Au2TaMg (I4/mmm) / rev-vdW-DF2 / calculated bandgap 0.00 eV
Zn3Hg2SeTe4 (R3m) / GGA-PBEsol / calculated bandgap 0.00 eV
In4PAs3 (C2/m) / r²SCAN / calculated bandgap 0.00 eV
Ru2LaGeSi (I4mm) / HSE / calculated bandgap 0.00 eV